Within GGA-PBE, B3NPAs (P3m1) is found to have a D_calc of 3.972 g/cc, an average nearest-neighbor distance ⟨dNN⟩ of 1.801 angstrom, a lattice parameter along the a axis of 3.114 angstrom, a c of 7.584 angstrom and a mean distance between the B site and its first-shell neighbors of 1.882 angstrom.